## Bi2O2S in Pnnm, Zr on Bi's site
a hydrogen-like model (on r2SCAN's band mass) results
remark: a hydrogen-like estimate
E_C − E_D: 0.00 eV

## Hg₂Cd₂ZnSe₅ (mercury cadmium zinc selenide) in I4̄m2, no. 119, Ga interstitial
a hydrogen-like model (on r2SCAN+rVV10's band mass) results
remark: a hydrogen-like estimate
E_C − E_D: 0.00 eV
min(E_T − E_V, E_C − E_T) for the deepest defect level: 0.04 eV

## AlN (aluminium nitride), substitutional Co on the Al site
r2SCAN, against HSE06's band edges results
E_C − E_D: 4.39 eV
acceptor ionization energy: 2.51 eV
min(E_T − E_V, E_C − E_T) for the deepest defect level: 2.51 eV

## Ca1 O8 Si3 Zn1 in P1̄, no. 2, Mg interstitial
r2SCAN, against HSE06's band edges results
E_C − E_D: 2.08 eV
min(E_T − E_V, E_C − E_T) for the deepest defect level: 2.08 eV

## hexagonal zinc monosulfide, Na interstitial
a hydrogen-like model (on r2SCAN's band mass) results
remark: a hydrogen-like estimate
E_C − E_D: 0.04 eV
min(E_T − E_V, E_C − E_T) for the deepest defect level: 0.04 eV

## Ba1 O9 Si4 in P321, no. 150, S interstitial
r2SCAN, against HSE06's band edges results
E_C − E_D: 4.10 eV
acceptor ionization energy: 4.14 eV
min(E_T − E_V, E_C − E_T) for the deepest defect level: 2.36 eV

## pre-perovskite PbTiO3 in I4/m, Lu on Ti's site
r2SCAN, against HSE06's band edges results
E_C − E_D: 2.62 eV
acceptor ionization energy: 0.91 eV
min(E_T − E_V, E_C − E_T) for the deepest defect level: 0.91 eV

## MgZn₂Te₃ (magnesium zinc telluride) in Cc, no. 9, Al interstitial
r2SCAN+rVV10, against HSE06's band edges results
E_C − E_D: 0.40 eV
acceptor ionization energy: 2.19 eV
min(E_T − E_V, E_C − E_T) for the deepest defect level: 0.72 eV